Computed values

Calculations on monoclinic Ta5W2Os2 (space group C2/m) with DFT (PBE) yield a ΔE_f of -0.22 eV atom⁻¹.
With r2SCAN meta-GGA, we obtain for rhombohedral Ce2Co5B2 (space group R-3m) a maximum magnetic moment on an individual atom of 1.14 μ_B, a magnetic polarization J of 0.06 T and an absolute value of the spin polarization at E_F of 11 %.
Calculations on orthorhombic AlOBr (space group Pmmn) with r²SCAN+D4 yield a net magnetization of 0.00 μ_B/atom.
Calculations on cubic FeAuF6 (space group Fm-3m) with r²SCAN linear response, Monte Carlo yield a T_C from linear-response J_ij of 823 K.
With HSE06 hybrid DFT, we obtain for Ba2ZnWO6 (space group Fm-3m) a net magnetization of 0.00 μ_B/atom.
Calculations on monoclinic Na2Cu8Se5 (space group C2) with HSE06 hybrid DFT yield a ΔE_f of -0.43 eV atom⁻¹.
Calculations on tetragonal Zr3Co4NiB2 (space group P4/mbm) with r2SCAN meta-GGA yield a maximum magnetic moment on an individual atom of 1.10 μ_B, a magnetic polarization J of 0.31 T, an absolute value of the spin polarization at E_F of 66 % and a FM stabilisation energy against the most favourable competing order of 15 meV per magnetic atom.
Calculations on monoclinic SbPO2F4 (space group C2) with r²SCAN+D4 yield a mass per unit volume of 3.56 g/cm^3.
With DFT (PBE), we obtain for orthorhombic Ti2VSi4Sb2 (space group Cmcm) a modulus of rigidity of 99 GPa and a Young's modulus of 234 GPa.
With r²SCANh, we obtain for MoF3 (space group R-3c) a net magnetization of 0.00 μ_B/atom.
Calculations on tetragonal K2NiMnCl6 (space group P4/mmm) with r²SCAN+U+rVV10 yield a mass per unit volume of 2.86 g/cm^3 and a formation energy ΔE_cp relative to the most competing phases of 33 meV atom⁻¹.
Calculations on hexagonal Zr2Cu3Be (space group P63/mmc) with r2SCAN meta-GGA (remark: the magnetic order is undecided) yield a net magnetization of 0.17 μ_B/atom.
Calculations on rhombohedral TlTaN2 (space group R-3m) with HSE06 hybrid DFT yield a calculated minimum direct energy gap of 0.57 eV.
Calculations on Ti5Rh3 (space group Im-3m) with DFT (PBE) yield a ΔE_f of -0.61 eV atom⁻¹.
Calculations on Ni4GeSi (space group P21/m) (no spin) with r2SCAN meta-GGA yield a bulk elastic modulus of 196 GPa.
With r²SCAN+U, we obtain for monoclinic NaFeCrO5 (space group P21) a net magnetization of 0.00 μ_B/atom.